When an AlAs(111)A/AlP(111)B junction, lattice match 3 is calculated with r²SCAN+rVV10, the work of separation is 2.97 J m⁻², the closest approach of atoms across the junction is 2.37 Å and the interface dipole barrier is -0.52 eV.

We ran r2SCAN on the TiN–diamond(110) interface and found that its interface energy per unit area is 3.72 J m⁻².

We ran r²SCAN+rVV10 with HSE06 band edges on Pa-3 PdSb2(100) on F-43m GaAs(100) (remark: this method failed a lab check: a barrier's change between two metals on one substrate) and found that its electron Schottky barrier is 0.87 eV and its hole Schottky barrier is 0.43 eV.

When double-layer CrCu2Se4 is calculated with r²SCAN+rVV10, the normal stiffness is 63.3 GPa/nm, the tangential interface stiffness (Kt) is 24.3 GPa/nm and the interlayer gap measured between outermost atom centers is 2.500 Å.

When the interface between amorphous Ca0.6Ti0.4O1.4 and GaN is calculated with r²SCAN with hybrid band edges (remark: a learned potential made the glass), the valence-band offset ΔEv (barrier for holes from GaN into Ca0.6Ti0.4O1.4) is 1.229 eV.

We ran r2SCAN on Be5Au on c-BN(001) and found that its interface energy per unit area is 1.72 J m⁻².

We ran r²SCAN+rVV10 on a ThSe(100)/ScF3(100) junction and found that its d_min (film–substrate) is 2.32 Å and its potential step due to the interface dipole is -1.35 eV.

We ran r²SCAN+rVV10 with HSE06 band edges on a film of Sr3Ti2O7(001) on SbI3(01-12) and found that its valence band discontinuity ΔEv (positive if higher in Sr3Ti2O7) is 0.93 eV and its conduction band discontinuity ΔEc (positive if higher in Sr3Ti2O7) is 2.19 eV.

When Mo3Ru on amorphous Al2O3 is calculated with r2SCAN (remark: a learned potential made the glass), the electrode work function (WF) after interface cleavage is 4.017 eV and the work of adhesion Wad for rigid separation is 2.368 J m⁻².

We ran r2SCAN on B in Mo at 600 K and found that its grain-boundary segregation free energy ΔG_seg is -3.195 eV, its minimum segregation energy is -3.910 eV and its misfit volume ΔV is 9.772 Å³.

We ran r²SCAN+rVV10 on P-3m1 Ta2C(0001) on I4/m Ba2CaWO6(101) and found that its d_min (film–substrate) is 2.11 Å and its potential step due to the interface dipole is 4.91 eV.

We ran r²SCAN+rVV10 on a Si(111)/Li3P(0001) junction and found that its work of separation is 1.11 J m⁻², its d_min (film–substrate) is 2.26 Å and its potential step due to the interface dipole is 2.43 eV.

We ran r²SCAN+rVV10 on a ZrTe2(0001)/Te(10-10) junction (remark: this method failed a lab check: work of separation) and found that its work of separation is 0.25 J m⁻².

We ran r²SCAN with HSE06 band edges on the IrSn2–4H-SiC(000-1) interface (remark: this method failed its lab check) and found that its electron Schottky barrier is 1.48 eV and its hole Schottky barrier is 1.66 eV.

When P-3m1 SrMg2As2(0001) on R3m MoS2(0001) is calculated with r²SCAN+rVV10 with HSE06 band edges, the valence band discontinuity ΔEv (positive if higher in SrMg2As2) is 1.03 eV and the conduction band discontinuity ΔEc (positive if higher in SrMg2As2) is 1.47 eV.

When an YPd3(111)/Mg2Si(111) junction is calculated with r²SCAN+rVV10, the d_min (film–substrate) is 2.43 Å and the potential step due to the interface dipole is 1.24 eV.

We ran r²SCAN+rVV10 on a SiGe(110)/rhombohedral MoS2(0001) junction and found that its work of separation is 0.27 J m⁻², its d_min (film–substrate) is 3.08 Å and its potential step due to the interface dipole is -0.16 eV.

We ran r2SCAN on In in place of Si at the interface of SiO2 on Si(001), abrupt model (1.69×10¹⁴ per cm²) (remark: includes band bending; an idealized interface; this method failed its lab check) and found that its dopant-induced potential step at the SiO2/Si interface (positive when SiO2 bands rise relative to Si) is 0.16 eV.

We ran r²SCAN+rVV10 on a Ni(111)/CaMg2As2(0001) junction and found that its d_min (film–substrate) is 2.51 Å and its potential step due to the interface dipole is 2.30 eV.

When the interface between Ni(111) and Y2O3(110) (bixbyite structure) is calculated with r²SCAN+rVV10, the vertical distance across the interface is 2.21 Å.

When a CaWO4(001)/Bi2Te2Se(0001) junction is calculated with r²SCAN+rVV10, the work of separation is 0.27 J m⁻², the d_min (film–substrate) is 3.20 Å and the potential step due to the interface dipole is 0.21 eV.

We ran r²SCAN+rVV10 with HSE06 band edges on a vertical HfS2/ZrNCl heterostructure of monolayers and found that its conduction band discontinuity ΔEc (positive if higher in HfS2) is -0.367 eV.

We ran r²SCAN+rVV10 on a ZnSnSb2(100)/AlSb(100) junction, lattice match 2 and found that its closest approach of atoms across the junction is 2.63 Å.

When interfacial Pd_Co in CoSi2(001)/Si0.5Ge0.5(001) (0.81×10¹⁴/cm²) is calculated with r2SCAN (remark: the contact is strongly strained; an idealized interface; this method failed its lab check), the E_seg (relative to bulk CoSi2) is 0.25 eV.

When the ZrSi2–6H-SiC(0001) interface is calculated with r2SCAN, the interface energy per unit area is 1.69 J m⁻².

When the interface between amorphous Er2Hf2O7 and GaN is calculated with dielectric-dependent PBE0 (remark: a learned potential made the glass; 4f levels left out), the calculated energy gap of the insulator is 6.045 eV.

When the interface between amorphous Ta0.6Si0.4O1.67N0.42 and GaN is calculated with r²SCAN with hybrid band edges (remark: a learned potential made the glass; this method failed a lab check: barrier for electrons), the conduction-band offset ΔEc (Ta0.6Si0.4O1.67N0.42 minus GaN) is 1.237 eV.

We ran r2SCAN on the interface between amorphous Al2Si2O7 and GaN (remark: a learned potential made the glass) and found that its insulator density is 2.375 g/cm³ and its relative permittivity of the insulating film at optical frequencies is 2.264.

We ran r²SCAN+rVV10 on Cm AlGa3N4(010) [wurtzite (11-20)] on P3121 GeO2(10-10) and found that its d_min (film–substrate) is 1.75 Å.

When the YTe–4H-SiC(000-1) interface is calculated with r2SCAN, the interface energy per unit area is 1.46 J m⁻².

When the Hf2Ga3–AlGaSb2(110) interface is calculated with r²SCAN with HSE06 band edges (remark: this method failed its lab check), the electron Schottky barrier is 0.36 eV and the hole Schottky barrier is 0.48 eV.

When a Na(111)/AgCu2PS4(110) junction is calculated with r²SCAN+rVV10, the d_min (film–substrate) is 2.73 Å and the potential step due to the interface dipole is -1.04 eV.